{"formula": "intermetallic ScZr₃", "sg": "P4/mmm", "xc": "vdW-DF-cx", "formation energy [eV per atom]": 0.0}
{"formula": "zirconium titanium sulfide Zr₂TiS₆", "sg": "C2/m", "xc": "optB88-vdW", "remark": "doubtful: it includes the strain energy of another functional's geometry", "formation energy [eV per atom]": -1.7}
{"formula": "intermetallic HfCrPt₄", "sg": "Pmmm", "xc": "rev-vdW-DF2", "remark": "not the ground state; doubtful: it includes the strain energy of another functional's geometry", "formation energy [eV per atom]": -0.6}
{"formula": "V2Co3", "sg": "I4/mmm", "xc": "DFT (r2SCAN)", "formation energy [eV per atom]": 0.0}
{"formula": "ordered Rb₀.₅K₀.₅F", "sg": "Fm-3m", "xc": "RPA@r2SCAN", "formation energy [eV per atom]": -2.8}
{"formula": "laitakarite (Bi₄Se₃)", "sg": "R-3m", "xc": "DFT-LDA", "formation energy [eV per atom]": -0.2}
{"formula": "vanadium diantimonide", "sg": "I4/mcm", "xc": "hybrid DFT (HSE06)", "formation energy [eV per atom]": -0.2}
{"formula": "scandium zinc tin oxide Sc₂ZnSnO₆", "sg": "R3", "xc": "MACE-MPA-0+D3(BJ) (machine-learned potential)", "formation energy [eV per atom]": -2.7}
{"formula": "chromium gallium carbide", "sg": "C2/m", "xc": "DFT (PBEsol)", "remark": "doubtful: it relaxed to a cell whose proportions differ from the given one's by over 8%", "formation energy [eV per atom]": -0.2}
{"formula": "Hf₃SeS₄Te", "sg": "P1", "xc": "r2SCAN+D3(BJ)", "formation energy [eV per atom]": -1.7}
{"formula": "MgCrF6", "sg": "R-3", "xc": "vdW-DF-cx", "remark": "doubtful: it includes the strain energy of another functional's geometry", "formation energy [eV per atom]": -3.0}
{"formula": "Re₄S₄TeSe₃", "sg": "R3m", "xc": "DFT (r2SCAN)", "formation energy [eV per atom]": -0.5}
{"formula": "Zr4NiPd", "sg": "P4/mmm", "xc": "r2SCAN+rVV10", "formation energy [eV per atom]": -0.4}
{"formula": "manganese nickel fluoride MnNiF₆", "sg": "R-3", "xc": "DFT (r2SCAN)", "formation energy [eV per atom]": -2.5}
{"formula": "intermetallic RuAu", "sg": "P4/nmm", "xc": "PET-OMat-S (machine-learned potential)", "formation energy [eV per atom]": 0.2}
{"formula": "Ba₄SbSe₂Br", "sg": "I4/mmm", "xc": "hybrid DFT (HSE06)", "formation energy [eV per atom]": -2.0}
{"formula": "thallium copper hafnium selenide TlCuHfSe₃", "sg": "Cmcm", "xc": "PET-OMAD-S (machine-learned potential)", "formation energy [eV per atom]": -0.9}
{"formula": "CdSnSeO₆", "sg": "P312", "xc": "LAK", "formation energy [eV per atom]": -1.3}
{"formula": "In₄AlN₂Sb₃", "sg": "R3m", "xc": "r2SCAN+SOC", "formation energy [eV per atom]": 0.1}
{"formula": "intermetallic Li₂MgIn", "sg": "Fm-3m", "xc": "PET-OMAD-S (machine-learned potential)", "formation energy [eV per atom]": -0.3}
{"formula": "GeF₃", "sg": "Fm-3m", "xc": "DFT (r2SCAN)", "formation energy [eV per atom]": -2.4}
{"formula": "RbMg4P2As", "sg": "P4/mmm", "xc": "DFT (r2SCAN)", "formation energy [eV per atom]": -0.8}
{"formula": "SbP3S2Se4", "sg": "Cm", "xc": "r2SCAN+D3(BJ)", "formation energy [eV per atom]": -0.1}
{"formula": "Al₂BPAs₂", "sg": "P3m1", "xc": "DFT-LDA", "formation energy [eV per atom]": -0.1}